Simulation summary

[r²SCAN+rVV10] CuGePSe [Pca21]: density = 5.10 g/cm³, energy above competing phases = 5 meV/atom, cohesive energy = 3.82 eV/atom
[DFT (r2SCAN)] CaCu6Ge2 [P4/mmm]: density = 7.10 g/cm³, energy above competing phases = 48 meV/atom, cohesive energy = 3.87 eV/atom, states at Fermi level = 0.28 per eV per atom